We ran r2SCAN+rVV10 on NaCrGeSe3 (P2_1/m) and found that its nearest neighbours (Ge–Se) is 2.49 Å, its nearest neighbours (Cr–Se) is 2.55 Å and its nearest neighbours (Na–Se) is 2.89 Å.